a Ga3Ta5(112) slab (I4/mcm) was studied in r²SCAN, where its surface energy γ equals 2.4 J m-2. a PaBa2P3(10-1) slab (C2/m) was studied in r²SCAN, where its surface energy γ equals 0.5 J m-2. a L21 AlNbCo2(111) slab was studied in r²SCAN, where its surface energy γ equals 3.0 J m-2. a TaLi6KO6(12-32) slab (R-3m) was studied in r²SCAN+rVV10, where its surface energy γ equals 1.0 J m-2. a Sc2Se3(001) slab (Fddd) was studied in r²SCAN, where its surface energy γ equals 0.5 J m-2. Within r²SCAN, a Hf3InN2(20-21) slab (P63/mmc) is found to have a surface energy γ of 1.7 J m-2. an ordered Ta0.1875Nb0.8125(013) slab (Amm2) was studied in r²SCAN, where its surface energy γ equals 2.4 J m-2. Within r²SCAN, a Sn3In4O12(112) slab (P-1) is found to have a surface energy γ of 0.9 J m-2.